Computed values

Task: estimate the HSE06 on r2SCAN geometries result for an In atom (bonded to 5 O at 2.04 to 2.20 Å) in amorphous In-Ga-Zn-O (In:Ga:Zn = 2:1:2) (defect-free quenched configuration #6) (remark: such values missed their lab check, which had only other elements; a learned potential made the glass).
Answer: ¹¹⁵In C_Q 264 MHz

Q: What does rev-vdW-DF2 give for N₂O adsorbed on Ru(0001) with a precoverage of 9.8 CO nm⁻² (cell cross-section 1.02 nm^2) (remark: this method missed its lab check on clean surfaces; an adsorbed state may be short-lived)?
A: The adsorption energy penalty vs. the clean surface (positive = weaker binding) is 0.43 eV.

Task: estimate the binary-encounter-Bethe (BEB) theory on G0W0 levels//ωB97X-D3(BJ) result for gaseous SnCl3(NEt2) (name: trichloro(diethylamido)tin) (remark: this method missed its lab check).
Answer: total electron-impact ionization cross section at the peak 27.4 Å²

Q: What does r2SCAN on r2SCAN+rVV10 geometries give for a C atom (in C4H11N2Zr; bonded to 2 H, N and Zr, and to Zr of the surface) of the adsorbed product of the step O-Zr(NMe2)3* → O-Zr(NMe2)(NMeCH2)* + HNMe2 (earlier: Zr(NMe2)4 binds at O-H and loses NMe2 as HNMe2) on hydroxylated m-ZrO₂(1̄11) at a bridging OH coverage of 4.5 nm⁻² (adsorption density 0.75 nm⁻²) (remark: the product may have lower forms)?
A: The Bader charge on C in the ground state is -0.12 e, the QTAIM charge of C in the presence of the core hole, including the hole's charge is -0.91 e and the change in adsorbate Bader electron population from the ground state to the core-hole state (overestimates electron transfer) is 0.28.